Simulation summary

crystal; symmetry; system; functional; remark; result
ZnSiCS; R3m; (11-20) surface, 6.6 Å film; PET-OMat-S (machine-learned potential); -; E_surf 0.76 J/m2
TaSnS2; P63/mmc, hexagonal; -; r²SCAN+SOC; doubtful; electronic density of states near the Fermi level (within about 0.4 eV) 0.243 states/eV per atom
SiGe (0 1 0) surface; Ama2, orthorhombic; 11.1 Å film, hydrogen-capped; PBE0@PBE; -; calculated Eg (direct) 2.382 eV
Bi2O2Se (1 0 1) surface; I4/mmm, tetragonal; 11.1 Å film; PET-MAD-S 1.6+D3(BJ) (machine-learned potential); -; E_surf 0.69 J/m2